First-principles data

formula & space group & system & functional & remark & log₁₀(N_vac/N_host) for a trapped Ar fraction of 0.5 at T = 100 °C & log₁₀(N_vac/N_host) for a trapped Ar fraction of 0.5 at T = 400 °C & log₁₀(N_vac/N_host) for a trapped Ar fraction of 0.5 at T = 800 °C \\
\hline
Al₃Ru₂ & I4/mmm & Ar trapped at a vacancy of Al, lowest-energy Al site & r2SCAN+rVV10 on rescaled r2SCAN geometries & not checked against measurements; the small cell strains the interstitial, raising its energy & -75.7 & -42.4 & -26.9 \\
Al & Fm3̄m & Ar trapped at a vacancy & PBEsol on rescaled r2SCAN geometries & not checked against measurements; the small cell strains the interstitial, raising its energy & -44.4 & -24.2 & -14.8 \\